DFT results

With r2SCAN+rVV10, we obtain for PrOBr (P4/nmm) an E_form of -3.19 eV per atom.

With r2SCAN meta-GGA, we obtain for Sm2MgSe4 (Fd-3m) an E_form of -1.96 eV per atom.

Calculations on CaPt5As (R-3) with r2SCAN meta-GGA yield an E_form of -0.60 eV per atom.

Calculations on Na5GaGe2 (P21/m) with r2SCAN meta-GGA yield an E_form of -0.20 eV per atom.

With GGA-PBEsol, we obtain for Ti2AuBe2 (P4/mbm) an E_form of -0.38 eV per atom.

Calculations on cubic spinel ZnIn2O4 with HSEsol yield an E_form of -1.65 eV per atom.

Calculations on Cu2MnGeTe4 (I-42m) with r2SCAN meta-GGA yield an E_form of -0.23 eV per atom.

With r2SCAN+rVV10, we obtain for Cu2HgSnSe3S (Cm) an E_form of -0.34 eV per atom.

Calculations on LaLu7Ta8O32 (C2) with r2SCANh yield an E_form of -3.54 eV per atom.

Calculations on Cu2SnSe2S (Cmc21) with HSE06+D3 yield an E_form of -0.35 eV per atom.

Calculations on SrGaGe (P63/mmc) with r2SCAN+rVV10 yield an E_form of -0.65 eV per atom.

Calculations on YTa3N6 (Pnma) with r2SCAN meta-GGA yield an E_form of -1.41 eV per atom.

Calculations on Zn6GeSi2Se12 (I-42m) with r2SCAN meta-GGA yield an E_form of -0.67 eV per atom.

With HSE06 hybrid DFT, we obtain for HfVO4 (P2/c) an E_form of -3.10 eV per atom.

Calculations on ScTa3N4 (Pm-3m) with r2SCAN meta-GGA yield an E_form of -1.33 eV per atom.

Calculations on KP (P212121) with r2SCAN meta-GGA yield an E_form of -0.56 eV per atom.

With r2SCAN+rVV10, we obtain for HgSnS (P21/m) an E_form of -0.26 eV per atom.

Calculations on BaPt2S3 (P41212) with r2SCAN meta-GGA yield an E_form of -1.17 eV per atom.

With r2SCAN+rVV10, we obtain for SrAg2SnSe4 (I222) an E_form of -0.80 eV per atom.

With r2SCAN+rVV10, we obtain for ilmenite-type CdSnO3 an E_form of -1.71 eV per atom.

Calculations on RbScSe2 (R-3m) with r2SCAN+rVV10 yield an E_form of -1.87 eV per atom.

Calculations on Bi2TeS2 (R3m) with rev-vdW-DF2 yield an E_form of -0.35 eV per atom.

Calculations on Al5Sb3Te3 (Cm) with r2SCAN+rVV10 yield an E_form of -0.35 eV per atom.

Calculations on La2PbTe (R-3m) with r2SCAN+rVV10 yield an E_form of -1.36 eV per atom.